Relaxed structures from a DFT study of interstitial Co in GaAl7N8 (Cm)

They can include metastable forms and reference structures, such as a clean host or a free molecule. Learned potentials proposed many of the starting structures, and made any amorphous part.

A periodic cell (Al28CoGa4N32, charge +1, net moment 2 μB), relaxed in DD-RSH-CAM with forces of up to 0.10 eV/Å left:
65
Lattice="-5.0094 -6.2314 -5.3961 5.0094 -6.2314 5.3961 -5.0098 -6.2314 5.3975" pbc="T T T"
Al -4.978 -7.783 -2.657
Al -2.4 -3.243 -1.876
N -4.382 -9.345 -1.821
Al -2.492 -9.313 -1.79
N -4.417 -6.217 -1.782
Al -2.519 -6.245 -1.793
Ga -0.009 -12.457 0.006
Al -5.06 -12.41 0.036
N -6.976 -9.346 0.034
Ga -5.023 -9.335 0.012
N -1.912 -9.34 0.009
Al -0.006 -9.341 0.007
N -1.967 -6.22 0.004
Ga -0.016 -6.218 0.001
N -1.927 -3.094 0.006
Al -0.003 -3.103 0.011
Al -7.535 -10.915 0.897
N -4.399 -10.921 0.927
Al -2.513 -10.89 0.911
N 0.595 -10.87 0.929
N -4.413 -7.75 0.931
Al -2.523 -7.783 0.9
N 0.598 -7.81 0.915
Al -2.51 -4.663 0.911
N 0.593 -4.628 0.929
N 0.588 -1.58 0.939
Al -0.055 -7.785 2.65
N -6.917 -14.007 2.704
Al -5.017 -14.01 2.724
N -6.876 -10.976 2.666
Al -4.979 -10.922 2.701
N -1.917 -10.897 2.711
Al -0.016 -10.908 2.705
Al -5.015 -7.777 2.706
N -1.929 -7.784 2.697
N -1.917 -4.654 2.711
Al -0.017 -4.649 2.705
N -1.863 -14.016 2.805
N 0.618 -9.362 3.543
Al 2.582 -6.081 3.52
N -4.413 -15.564 3.611
Al -2.517 -15.58 3.638
N -4.379 -12.462 3.573
Al -2.49 -12.442 3.641
N -4.447 -9.343 3.601
Al -2.537 -9.338 3.587
N -4.411 -6.218 3.563
Al -2.508 -6.223 3.591
N 0.585 -6.198 3.584
Co 1.603 -7.783 4.506
Al -0.004 -12.459 5.414
N -1.912 -12.443 5.433
Ga -0.066 -9.394 5.43
N -1.988 -9.33 5.388
N -1.931 -6.229 5.393
N 3.03 -6.233 5.398
Al -2.522 -14.008 6.311
Al -2.529 -10.882 6.293
N 0.613 -10.935 6.325
Al -2.522 -7.776 6.31
N 0.609 -7.748 6.355
Al 2.592 -7.778 6.476
N -1.925 -14.007 8.118
Al 0.031 -10.877 8.1
N -1.865 -10.822 8.061

A periodic cell (Al28CoGa4N32, charge -3), relaxed in DD-RSH-CAM with forces of up to 0.12 eV/Å left:
65
Lattice="-5.0094 -6.2314 -5.3961 5.0094 -6.2314 5.3961 -5.0098 -6.2314 5.3975" pbc="T T T"
Al -5.024 -7.825 -2.749
Al -2.628 -6.254 -1.904
N -4.487 -6.248 -1.894
Al -2.504 -9.351 -1.8
Al -2.489 -3.155 -1.784
N -4.401 -9.279 -1.714
Ga -0.412 -5.744 -0.382
N -2.327 -6.29 -0.094
Al -5.028 -12.46 0.047
Al 0.005 -9.351 0.015
N -6.954 -9.349 -0.005
N -1.912 -9.349 0.01
Al -4.906 -6.25 -0.023
Al -0.028 -3.28 -0.028
N -1.987 -3.075 0.032
Ga -5.033 -9.338 0.076
Al -7.559 -10.899 0.868
Al -2.531 -10.915 0.891
N 0.575 -10.925 0.872
Al -2.523 -7.811 0.906
Al -2.513 -4.674 0.884
N 0.568 -1.593 0.865
N -4.422 -10.931 0.96
N -4.415 -7.772 0.974
N 0.743 -8.124 1.095
N 0.901 -4.23 1.27
Co 0.83 -6.216 1.397
N -6.979 -10.928 2.641
N -6.936 -14.035 2.668
Al -5.019 -14.043 2.683
N -1.895 -14.041 2.674
N -1.896 -10.905 2.673
Al -0.013 -10.911 2.653
Al -0.025 -7.881 2.745
Al -4.949 -7.795 2.748
N -1.902 -7.81 2.703
N -1.925 -4.649 2.714
Al -5.032 -10.9 2.797
Al -0.027 -4.567 2.796
N -4.321 -12.538 3.409
Al 2.467 -6.246 3.448
N -4.393 -15.562 3.613
Al -2.513 -15.547 3.609
Al -2.468 -12.482 3.593
Al -2.487 -9.37 3.601
N 0.618 -9.412 3.605
N -4.329 -9.313 3.577
N -4.333 -6.232 3.571
Al -2.45 -6.241 3.603
N 0.532 -6.23 3.654
N -1.792 -12.472 5.346
N -1.893 -9.364 5.377
Ga 0.019 -9.367 5.415
N -1.924 -6.251 5.414
Ga 4.958 -6.265 5.366
N 3.006 -6.225 5.353
Al -2.557 -7.851 6.267
N 0.587 -7.771 6.311
Al 2.475 -7.763 6.289
Al -2.447 -13.999 6.394
Al -2.374 -10.928 6.41
N 0.606 -10.935 6.357
Al 0.074 -10.905 8.145
N -1.79 -14.103 8.186
N -1.756 -10.867 8.209

A periodic cell (Al28CoGa4N32, charge -1), relaxed in DD-RSH-CAM:
65
Lattice="-5.0094 -6.2314 -5.3961 5.0094 -6.2314 5.3961 -5.0098 -6.2314 5.3975" pbc="T T T"
Al -4.999 -7.783 -2.712
Al -2.56 -6.233 -1.873
N -4.36 -9.267 -1.759
Al -2.461 -9.331 -1.789
N -4.422 -6.233 -1.832
Al -2.46 -3.135 -1.789
N -2.051 -6.233 -0.074
N -6.899 -12.464 0.027
Al -4.996 -12.464 0.025
Al 0.02 -9.384 0.026
N -6.943 -9.319 0.013
Ga -5.009 -9.298 0.035
N -1.887 -9.342 0.013
Al -4.949 -6.233 -0.003
N -1.887 -3.124 0.012
Al 0.02 -3.081 0.027
Al -7.512 -10.887 0.891
N -4.383 -10.907 0.889
Al -2.494 -10.91 0.876
N 0.619 -10.92 0.909
Al -2.473 -7.799 0.919
Al -2.472 -4.668 0.919
N 0.619 -1.544 0.909
N -4.358 -7.745 0.957
N 0.671 -8.107 1.109
N 0.674 -4.354 1.114
Co 0.768 -6.231 1.544
Al -5 -14.054 2.634
Al -4.999 -10.875 2.635
N -6.898 -14.014 2.684
N -1.884 -14.033 2.673
N -6.898 -10.914 2.684
N -1.884 -10.896 2.673
Al 0.01 -10.913 2.684
Al -4.949 -7.793 2.735
N -1.913 -7.817 2.737
N -1.913 -4.649 2.737
Al -0.035 -7.922 2.817
Al -0.035 -4.542 2.819
N -4.355 -12.465 3.348
Al 2.495 -6.233 3.477
N -4.393 -15.55 3.614
Al -2.508 -15.544 3.621
Al -2.449 -12.464 3.57
N -4.393 -9.378 3.614
Al -2.507 -9.384 3.621
N 0.65 -9.428 3.635
N -4.342 -6.233 3.578
Al -2.457 -6.233 3.622
N 0.558 -6.232 3.652
Ga -5.158 -12.465 5.043
N -1.812 -12.464 5.33
N -1.932 -9.377 5.409
Ga 0.001 -9.399 5.43
N 3.04 -6.233 5.35
Ga 4.989 -6.232 5.379
Al -2.503 -7.81 6.287
N 0.626 -7.79 6.285
Al 2.516 -7.787 6.272
Al -2.484 -13.965 6.377
Al -2.483 -10.962 6.377
N 0.652 -10.952 6.352
Al 0.061 -10.904 8.13
N -1.796 -14.078 8.159
N -1.795 -10.85 8.16
